Q: What does PBEsol ΔSCF on r2SCAN+rVV10 geometries give for a surface Pt atom (bonded to 9 Pt, and to W of the adsorbate; level with the adsorbate-free surface's top heavy atom) beside the adsorbed product of the step W(CO)6 → W(CO)5* + CO* on bare Pt(111) slab (surface coverage 0.94 nm⁻²) (remark: its lab check passed, but had no case like this; the program warned about the relaxation's electronic state; the product may have lower forms)?
A: The Pt 4f7/2 BE (vs. E<sub>F</sub>, one-point calibration to experiment) is 71.25 eV and the XPS chemical shift of Pt 4f7/2 from the substrate component is 0.18 eV.

Q: What does r2SCAN ΔSCF on r2SCAN+rVV10 geometries give for a Pt atom (bonded to 4 C, and to 4 W of the surface) of intact adsorbed Pt(MeCp)Me3 on bare W(110) slab (surface coverage 0.88 nm⁻²) (remark: its lab check passed, but had no case like this; partly dissociated, with a bond stretched by over 18%; its calibration, in a metal, may not carry over; at best metastable, as a reacted form is lower; less sure for a transition metal in a compound)?
A: The Pt 4f7/2 BE (vs. E<sub>F</sub>, one-point calibration to experiment) is 73.08 eV.